Calculated properties

| compound | case | functional | remark | result |
|---|---|---|---|---|
| melt-quenched amorphous InGaZnO<sub>4</sub> (quench rate 270 K/ps) | O atom (bonded to 3 In; 2.96 Å from the defect) at interstitial H (charge -1; as a hydroxyl; nearest metals In at 2.6 Å, In at 2.7 Å, Ga at 2.8 Å, In at 2.8 Å and In at 3.0 Å) | r²SCAN | not checked against measurements; a learned potential made the glass; metals trap two of the electrons, and in HSE06 such forms are almost never as stable as charge +1; includes a lasting rearrangement of the glass; without the cell's charged background, about 0.2 eV higher per unit of positive charge; with the core hole its sign may differ | initial-state O 1s core-level binding energy shift relative to the O average in the defect-free film 0.02 eV; change in the atom's initial-state O 1s binding energy on introducing the defect 0.22 eV |
| a-InGaZnO (In:Ga:Zn = 1:3:2) | O atom (bonded to 1 In and 2 Ga; 4.00 Å from the defect) at interstitial H (charge -1; as H on metal; nearest metals In at 1.7 Å, Zn at 1.9 Å, Ga at 2.3 Å, Ga at 2.9 Å and In at 3.3 Å) | r²SCAN | not checked against measurements; a learned potential made the glass; usually not the lowest form at this charge; without the cell's charged background, about 0.2 eV higher per unit of positive charge; with the core hole its sign may differ | initial-state O 1s core-level binding energy shift relative to the O average in the defect-free film -0.29 eV; change in the atom's initial-state O 1s binding energy on introducing the defect 0.04 eV |
| a-InGaZnO (In:Ga:Zn = 2:2:1) | O atom (bonded to 4 In; 3.04 Å from the defect) at interstitial H (charge -1; as H on metal; nearest metals Zn at 1.9 Å, In at 1.9 Å, In at 2.1 Å, In at 3.2 Å and In at 3.3 Å) | r²SCAN | not checked against measurements; a learned potential made the glass; usually not the lowest form at this charge; without the cell's charged background, about 0.2 eV higher per unit of positive charge; with the core hole its sign may differ | initial-state O 1s core-level binding energy shift relative to the O average in the defect-free film 0.33 eV; change in the atom's initial-state O 1s binding energy on introducing the defect 0.04 eV |
| a-InGaZnO (In:Ga:Zn = 2:1:1) | O atom (bonded to 3 In and 1 Zn; to 3 In without the defect; 3.48 Å from the defect) at interstitial H (charge -1; as a hydroxyl; nearest metals Zn at 2.5 Å, Zn at 2.6 Å, Ga at 2.7 Å, In at 2.8 Å and Ga at 3.0 Å) | r²SCAN | not checked against measurements; a learned potential made the glass; the structure isn't a minimum in HSE06; metals trap two of the electrons, and in HSE06 such forms are almost never as stable as charge +1; includes a lasting rearrangement of the glass; without the cell's charged background, about 0.2 eV higher per unit of positive charge; with the core hole its sign may differ | initial-state O 1s core-level binding energy shift relative to the O average in the defect-free film -0.02 eV; change in the atom's initial-state O 1s binding energy on introducing the defect 0.32 eV |
| a-InGaZnO (In:Ga:Zn = 4:1:1) | O atom (bonded to 4 In; 3.11 Å from the defect) at an O vacancy (charge +2; the missing O was bonded to 4 In; nearest metals In at 2.2 Å, In at 2.2 Å, In at 2.7 Å, In at 3.4 Å and In at 3.7 Å) | r²SCAN | not checked against measurements; a learned potential made the glass; includes a lasting rearrangement of the glass; without the cell's charged background, about 0.2 eV higher per unit of positive charge; with the core hole its sign may differ | initial-state O 1s core-level binding energy shift relative to the O average in the defect-free film 0.47 eV; change in the atom's initial-state O 1s binding energy on introducing the defect -0.25 eV |
| amorphous indium zinc oxide with an atomic In:Zn ratio of 1:5 | O atom (bonded to 4 Zn; 3.68 Å from the defect) at an O vacancy (charge 0; the missing O was bonded to 1 In and 4 Zn; nearest metals Zn at 1.7 Å, Zn at 1.7 Å, In at 2.3 Å, Zn at 2.3 Å and Zn at 2.4 Å) | r²SCAN | not checked against measurements; a learned potential made the glass; it may ionize in a larger cell; with the core hole its sign may differ | initial-state O 1s core-level binding energy shift relative to the O average in the defect-free film -0.33 eV; change in the atom's initial-state O 1s binding energy on introducing the defect -0.15 eV |
| a-InGaZnO (In:Ga:Zn = 1:1:2) | interstitial H (charge -1; with two electrons trapped on metals) | r²SCAN | not checked against measurements; a learned potential made the glass; without the cell's charged background, about 0.2 eV higher per unit of positive charge; with the core hole its sign may differ; some sites may ionize in a larger cell; some sites aren't minima in HSE06; most sites include a lasting rearrangement of the glass; most sites are probably less stable than at charge +1 | initial-state ΔE<sub>B</sub>(O 1s) (mean for non-hydroxyl O within 4 Å of the defect, referenced to the same atoms in the defect-free cell, averaged over 21 sites) -0.04 eV; initial-state O 1s binding energy shift (averaged over non-hydroxyl O within 4 Å of the defect, relative to the same atoms in the defect-free structure, minimum of 21 sites) -0.26 eV; initial-state chemical shift of the O 1s binding energy (average for O up to 4 Å from the defect, OH groups excluded, relative to their own defect-free values, upper end of the range over 21 sites) 0.14 eV |
| amorphous indium gallium oxide with an atomic In:Ga ratio of 3:1 | O atom (bonded to 3 In; 3.23 Å from the defect) at an O vacancy (charge 0; the missing O was bonded to 1 In and 2 Ga; nearest metals Ga at 1.5 Å, In at 1.9 Å, Ga at 2.4 Å, Ga at 2.7 Å and Ga at 3.5 Å) | r²SCAN | not checked against measurements; a learned potential made the glass; with the core hole its sign may differ | initial-state O 1s core-level binding energy shift relative to the O average in the defect-free film -0.35 eV; change in the atom's initial-state O 1s binding energy on introducing the defect 0.06 eV |
| a-InGaZnO (In:Ga:Zn = 1:1:4) | O atom (bonded to 2 In and 1 Zn; 3.35 Å from the defect) at interstitial H (charge +1; as a hydroxyl; nearest metals Ga at 2.4 Å, Zn at 2.6 Å, In at 2.6 Å, Ga at 3.1 Å and Ga at 3.5 Å) | r²SCAN | not checked against measurements; a learned potential made the glass; without the cell's charged background, about 0.2 eV higher per unit of positive charge; with the core hole its sign may differ | initial-state O 1s core-level binding energy shift relative to the O average in the defect-free film -0.16 eV; change in the atom's initial-state O 1s binding energy on introducing the defect 0.09 eV |
| a-InGaZnO (In:Ga:Zn = 5:1:6) | O atom (bonded to 2 In and 2 Zn; to 1 In and 2 Zn without the defect; 2.96 Å from the defect) at an O vacancy holding two H (charge 0; as two H on metals; the missing O was bonded to 2 In and 1 Ga; nearest metals Ga at 1.8 Å, In at 2.1 Å, Zn at 3.0 Å, In at 3.2 Å and Zn at 3.4 Å) | r²SCAN | not checked against measurements; a learned potential made the glass; includes a lasting rearrangement of the glass; with the core hole its sign may differ | initial-state O 1s core-level binding energy shift relative to the O average in the defect-free film 0.18 eV; change in the atom's initial-state O 1s binding energy on introducing the defect -0.10 eV |
| amorphous indium gallium oxide with an atomic In:Ga ratio of 1:2 | O atom (bonded to 1 In and 2 Ga; 3.31 Å from the defect) at interstitial H (charge +1; as a hydroxyl; nearest metals Ga at 2.5 Å, Ga at 2.6 Å, In at 2.7 Å, Ga at 2.7 Å and In at 2.9 Å) | r²SCAN | not checked against measurements; a learned potential made the glass; includes a lasting rearrangement of the glass; without the cell's charged background, about 0.2 eV higher per unit of positive charge; with the core hole its sign may differ | initial-state O 1s core-level binding energy shift relative to the O average in the defect-free film 0.02 eV; change in the atom's initial-state O 1s binding energy on introducing the defect 0.00 eV |
| amorphous indium zinc oxide with an atomic In:Zn ratio of 1:1 | O atom (bonded to 2 In and 2 Zn; 3.38 Å from the defect) at an O vacancy (charge +2; the missing O was bonded to 2 In and 1 Zn; nearest metals In at 2.1 Å, Zn at 2.2 Å, In at 2.3 Å, Zn at 2.9 Å and In at 2.9 Å) | r²SCAN | not checked against measurements; a learned potential made the glass; without the cell's charged background, about 0.2 eV higher per unit of positive charge; with the core hole its sign may differ | initial-state O 1s core-level binding energy shift relative to the O average in the defect-free film -0.03 eV; change in the atom's initial-state O 1s binding energy on introducing the defect -0.03 eV |
| a-InGaZnO (In:Ga:Zn = 10:1:1) | O atom (bonded to 4 In; 3.21 Å from the defect) at an O vacancy holding two H (charge +2; as one H on metal and a hydroxyl; the missing O was bonded to 4 In; nearest metals In at 2.1 Å, In at 2.2 Å, In at 2.3 Å, In at 2.3 Å and In at 3.4 Å) | r²SCAN | not checked against measurements; a learned potential made the glass; without the cell's charged background, about 0.2 eV higher per unit of positive charge; with the core hole its sign may differ | initial-state O 1s core-level binding energy shift relative to the O average in the defect-free film 0.40 eV; change in the atom's initial-state O 1s binding energy on introducing the defect 0.13 eV |
| amorphous gallium zinc oxide with an atomic Ga:Zn ratio of 1:1 | O atom (bonded to 3 Ga; 2.45 Å from the defect) at an O vacancy holding two H (charge 0; as two H on metals; the missing O was bonded to 2 Ga and 1 Zn; nearest metals Ga at 1.8 Å, Zn at 1.9 Å, Ga at 2.2 Å, Zn at 3.2 Å and Ga at 3.2 Å) | r²SCAN | not checked against measurements; a learned potential made the glass; with the core hole its sign may differ | initial-state O 1s core-level binding energy shift relative to the O average in the defect-free film 0.64 eV; change in the atom's initial-state O 1s binding energy on introducing the defect -0.23 eV |
| amorphous indium zinc oxide with an atomic In:Zn ratio of 5:1 | O atom (bonded to 2 In and 1 Zn; 3.90 Å from the defect) at an O vacancy holding two H (charge 0; as two H on metals; the missing O was bonded to 3 In; nearest metals In at 2.0 Å, In at 2.1 Å, In at 2.3 Å, In at 2.8 Å and In at 3.3 Å) | r²SCAN | not checked against measurements; a learned potential made the glass; with the core hole its sign may differ | initial-state O 1s core-level binding energy shift relative to the O average in the defect-free film -0.49 eV; change in the atom's initial-state O 1s binding energy on introducing the defect 0.03 eV |
| amorphous In-Ga-Zn oxide (In:Ga:Zn = 5:1:3) | O atom (bonded to 1 Ga and 2 Zn; 3.23 Å from the defect) at an O vacancy (charge +2; the missing O was bonded to 2 In and 2 Zn; nearest metals Zn at 2.3 Å, In at 2.6 Å, Zn at 2.8 Å, In at 2.8 Å and Ga at 3.1 Å) | r²SCAN | not checked against measurements; a learned potential made the glass; includes a lasting rearrangement of the glass; without the cell's charged background, about 0.2 eV higher per unit of positive charge; with the core hole its sign may differ | initial-state O 1s core-level binding energy shift relative to the O average in the defect-free film -0.52 eV; change in the atom's initial-state O 1s binding energy on introducing the defect 0.10 eV |